Computed values

monoclinic Zn3Rh2Ca4 (C2/m, no. 12), (100) surface plane, 14.5 Å thick | LDA | work function 1.45 eV
hexagonal Al3RhIr2Hf3 (P-62m, no. 189), (10-10) surface plane, 12.4 Å thick | LDA | work function 4.02 eV
beta-PtO2 (Pnnm), (100) surface, 13.4 Å film | PBEsol | work function 6.73 eV
hexagonal SnNiMn (P63/mmc, no. 194), (10-10) surface plane, 11.2 Å thick | PBEsol | work function 4.72 eV
hexagonal CoIrRu2 (P-6m2, no. 187), (11-20) surface plane, 6.7 Å thick | PBEsol | work function 4.65 eV
MgZr3Ti2 (P4/mmm), (110) surface, 4.3 Å film | HSE06 | work function 3.67 eV
tetragonal Rh2EuGe2 (I4/mmm, no. 139), (100) surface plane, 8.2 Å thick | r2SCAN | work function 4.00 eV
ScNiCu (I4mm), (110) surface, 11.3 Å film | LDA | work function 3.87 eV
Pt2Ag (P21/m), (001) surface, 8.3 Å film | HSE06 | work function 4.54 eV
PdSc2Si2, (100)-oriented slab, thickness: approx. 13 Å, indexing: ordered cell, substitution: Lu for outermost Sc | HISS | work function 3.43 eV
XA-type CoFe2Si, (110) surface plane, 3.9 Å thick | BEEF-vdW | work function 5.00 eV
orthorhombic GaIrY (Pnma, no. 62), (001) surface plane, 15.4 Å thick | HSE03 | work function 2.90 eV